## cotunnite-type lead dibromide
r2SCAN+rVV10 results
m$_{e}$* (DOS): 2.0 m_0
effective density of states for electrons at T = 300 K: 7.3e+19 cm⁻³
spacing of the two lowest CBs: 0.00 eV
effective hole mass: 1.9 m_0
hole DOS effective mass: 7.7 m_0
effective density of states at the valence band edge at 300 K: 5.3e+20 cm⁻³

## monoclinic Cu$_{2}$K$_{3}$RbP$_{2}$ (space group Pm)
r2SCAN+rVV10 results
m$_{e}$* (DOS): 0.49 m_0
effective density of states for electrons at T = 300 K: 8.5e+18 cm⁻³
spacing of the two lowest CBs: 0.47 eV
effective hole mass: 3.9 m_0
hole DOS effective mass: 4.5 m_0
effective density of states at the valence band edge at 300 K: 2.4e+20 cm⁻³

## triclinic C$_{7}$H$_{5}$LaO$_{7}$S (space group P-1)
r2SCAN+rVV10 results
m$_{e}$* (DOS): 9.6 m_0
effective density of states for electrons at T = 300 K: 7.5e+20 cm⁻³
spacing of the two lowest CBs: 0.00 eV
effective hole mass: 10 m_0
hole DOS effective mass: 6.8 m_0
effective density of states at the valence band edge at 300 K: 4.4e+20 cm⁻³

## FeMoCl6 (space group P-31c)
r2SCAN+U+rVV10 results
m$_{e}$* (DOS): 28 m_0
effective density of states for electrons at T = 300 K: 3.7e+21 cm⁻³
ΔE to next CB (same spin): 0.00 eV
effective hole mass: 14 m_0
hole DOS effective mass: 15 m_0
effective density of states at the valence band edge at 300 K: 1.4e+21 cm⁻³

## K3In2As3 (space group Cmce)
r2SCAN+rVV10 results
m$_{e}$* (DOS): 0.16 m_0
effective density of states for electrons at T = 300 K: 1.6e+18 cm⁻³
spacing of the two lowest CBs: 0.29 eV
effective hole mass: 3.3 m_0
hole DOS effective mass: 4.0 m_0
effective density of states at the valence band edge at 300 K: 2e+20 cm⁻³

## monoclinic UNa$_{2}$O$_{2}$Cl$_{4}$ (space group C2/m)
r2SCAN+rVV10 results
m$_{e}$* (DOS): 40 m_0
effective density of states for electrons at T = 300 K: 6.4e+21 cm⁻³
spacing of the two lowest CBs: 0.13 eV
effective hole mass: 8.4 m_0
hole DOS effective mass: 11 m_0
effective density of states at the valence band edge at 300 K: 8.5e+20 cm⁻³

## Ba3CrSn2O9 (space group C2/m)
r2SCAN+U results
m$_{e}$* (DOS): 6.6 m_0
effective density of states for electrons at T = 300 K: 4.3e+20 cm⁻³
ΔE to next CB (same spin): 1.58 eV
effective hole mass: 5.3 m_0
hole DOS effective mass: 5.1 m_0
effective density of states at the valence band edge at 300 K: 2.9e+20 cm⁻³

## monoclinic NpBa$_{3}$O$_{6}$ (space group C2/m)
r2SCAN meta-GGA results
m$_{e}$* (DOS): 16 m_0
effective density of states for electrons at T = 300 K: 1.6e+21 cm⁻³
ΔE to next CB (same spin): 0.00 eV
hole DOS effective mass: 35 m_0
effective density of states at the valence band edge at 300 K: 5.1e+21 cm⁻³
splitting between the top valence band and the next same-spin band: 0.61 eV